antiperovskite InSc3B by r²SCAN+rVV10 → D_calc 4.25 g/cc, decomposition energy (negative if stable) 87 meV per atom, cohesive energy 4.81 eV atom⁻¹, N(EF) 0.83 per eV per atom
AgCaSF (space group Ibam) by r2SCAN → D_calc 4.78 g/cc, decomposition energy (negative if stable) 21 meV per atom, cohesive energy 4.42 eV atom⁻¹
Ta2AsSe2 (space group R3m) by r²SCAN+rVV10 → D_calc 9.89 g/cc, cohesive energy 5.86 eV atom⁻¹, N(EF) 0.38 per eV per atom
SrPd (space group Pm-3m) by r²SCAN+rVV10 → D_calc 6.48 g/cc, decomposition energy (negative if stable) 65 meV per atom, cohesive energy 3.71 eV atom⁻¹, N(EF) 0.31 per eV per atom
TaGeSb (space group P4/nmm) by r2SCAN → D_calc 10.90 g/cc, decomposition energy (negative if stable) 16 meV per atom, cohesive energy 5.00 eV atom⁻¹, N(EF) 0.29 per eV per atom
AlMoReO8 (space group Cm) by r2SCAN → D_calc 4.68 g/cc, decomposition energy (negative if stable) 11 meV per atom, cohesive energy 5.79 eV atom⁻¹
InLiF4 (space group Pbcn) by r²SCAN+rVV10 → D_calc 4.82 g/cc, cohesive energy 4.29 eV atom⁻¹
CuTmSb2 (space group P4/nmm) by r2SCAN → D_calc 8.91 g/cc, decomposition energy (negative if stable) 23 meV per atom, N(EF) 0.29 per eV per atom
Cu4NaS4 (space group P-3m1) by PBE → D_calc 4.33 g/cc, decomposition energy (negative if stable) -4 meV per atom, cohesive energy 3.43 eV atom⁻¹, N(EF) 0.26 per eV per atom
V4ScDy3O16 (space group P-4m2) by PBEsol → D_calc 5.39 g/cc
ordered Cs0.5Rb0.5F (space group P4/mmm) by BEEF-vdW → D_calc 3.87 g/cc
La2Ti2O7 (space group Cmc21) by r2SCAN → D_calc 5.78 g/cc, decomposition energy (negative if stable) 6 meV per atom, cohesive energy 7.01 eV atom⁻¹ [observed: La2Ti2O7 (P21): density 5.6 g/cm³]
brannerite-type V2ZnO6 by r2SCAN → D_calc 4.36 g/cc, decomposition energy (negative if stable) 1 meV per atom, cohesive energy 5.43 eV atom⁻¹ [observed: V2ZnO6 (C2): density 4350 kg/m³]
Ru2Ce3B2N3 (space group I4/mmm) by r²SCAN+rVV10 → D_calc 8.18 g/cc, decomposition energy (negative if stable) 20 meV per atom, cohesive energy 6.55 eV atom⁻¹, N(EF) 0.78 per eV per atom
InNaP2O7 (space group P21/c) by r2SCAN → D_calc 3.70 g/cc, decomposition energy (negative if stable) -24 meV per atom, cohesive energy 5.10 eV atom⁻¹
LuYPd2 (space group Fm-3m) by r2SCAN → D_calc 9.57 g/cc, decomposition energy (negative if stable) 24 meV per atom, cohesive energy 5.07 eV atom⁻¹, N(EF) 0.54 per eV per atom
KSr5TaO8 (space group Immm) by PBEsol → D_calc 5.12 g/cc
β-ZrSi (space group Cmcm) by r2SCAN → D_calc 5.62 g/cc, decomposition energy (negative if stable) -103 meV per atom, cohesive energy 6.15 eV atom⁻¹, N(EF) 0.24 per eV per atom [observed: ZrSi (phase not stated): density 5.65 g/cm³ (X-ray)]
ThZrAs (space group I4/mmm) by r²SCAN+rVV10 → D_calc 9.30 g/cc, decomposition energy (negative if stable) 59 meV per atom, cohesive energy 6.13 eV atom⁻¹, N(EF) 0.56 per eV per atom
Ta5Ba3N10 (space group Cm) by PBE → D_calc 8.74 g/cc, decomposition energy (negative if stable) 36 meV per atom, cohesive energy 6.54 eV atom⁻¹, N(EF) 0.34 per eV per atom
AcYS3 (space group Pnma) by r²SCAN+rVV10 → D_calc 5.22 g/cc, decomposition energy (negative if stable) -3 meV per atom, cohesive energy 6.00 eV atom⁻¹
Ga2NiZr (space group I4mm) by r2SCAN → D_calc 7.87 g/cc, decomposition energy (negative if stable) 13 meV per atom, cohesive energy 4.63 eV atom⁻¹, N(EF) 0.37 per eV per atom
rutile-type CrO2 by r2SCAN → D_calc 4.94 g/cc, decomposition energy (negative if stable) -26 meV per atom, cohesive energy 5.24 eV atom⁻¹, N(EF) 0.14 per eV per atom [observed: density 4.9 g/cm³, cohesive energy 5.16 eV per atom]
Li2SeO4·H2O (space group P21) by r2SCAN → D_calc 2.60 g/cc, decomposition energy (negative if stable) 2 meV per atom, cohesive energy 3.87 eV atom⁻¹ [observed: density 2.56 g/cm³ (298 K)]